Crystal	Symmetry	Case	Method	Remark	Result
TaNi2Te3	P2_1/m	r2SCAN structure, axes b < a < c	HSE06 + Boltzmann transport with a constant mean free path	the same calculation in r2SCAN missed its lab check; without dispersion, so weakly bound layers or chains may lie too far apart; the mean Hall coefficient's sign depends on the scattering that is assumed; so anisotropic that a polycrystal's value can lie far from the mean; numerically unsure, as it hardly conducts in one direction	1/(e·abs(mean RH)) at 295 K 0.685 ×10²² cm⁻³
reaction Ni(Me-amd)* + H* → Ni* + HMe-amd* on Al/Ni-terminated NiAl(110)	-	HMe-amd: N,N'-dimethylacetamidine, Me-amd: N,N'-dimethylacetamidinate	r2SCAN+rVV10//rev-vdW-DF2	this method puts whole depositions too far uphill	reaction energy relative to isolated adsorbed species, without coadsorbate interactions 0.64 eV